r²SCAN predicts that the (10-1) facet of Pd₁₃B₂ (space group P-1) has a surface energy of 1.8 J/m². r²SCAN gives the (01-12) facet of LaScPt₂Ge₂ (space group P-3m1) a work function of 3.3 eV. GGA-PBEsol predicts that Cr₉CoB₆ (space group I4/m) has an energy of formation of -0.5 eV per atom. HSEsol gives NaGaTe₂ (space group I4/mcm) a calculated least direct gap of 1.00 eV, a calculated band gap with spin-orbit coupling of 0.72 eV, a density of 5.19 g/cm³ and an energy above competing phases of -8 meV/atom. r²SCAN+U gives Ba2CoO4 (space group P21/c) a lead of the lowest order, collinear or not, over parallel spins of 9 meV per magnetic atom. r²SCAN gives SrTiGeO5 (space group P21/c) a shear modulus of 48 GPa and a Young's modulus of 126 GPa. r²SCAN predicts that Li₆Mn₂O₇ (space group P-1) has a density of 3.41 g/cm³, an energy above competing phases of 29 meV/atom and a cohesive energy of 4.56 eV/atom. HSE predicts that NaTaWO₆ (space group Imma) has a calculated least direct gap of 4.44 eV. r²SCAN gives Cu2In2TeS3 (space group C2) a shear modulus of 26 GPa and a Young's modulus of 68 GPa. r²SCAN predicts that Hf5C4O (space group C2/m) has a density of 12.85 g/cm³, an energy above competing phases of 14 meV/atom, a cohesive energy of 8.03 eV/atom and a states at Fermi level of 0.21 per eV per atom. r²SCAN+rVV10 predicts that tetraphosphorus tetrasulfide (P₄S₄) (space group P2₁/c) has a net moment of 0.0 μB per atom. HSE predicts that RuBe₈Sn₃Si₄P₁₆ (space group I-4) has a calculated band gap of 1.3 eV.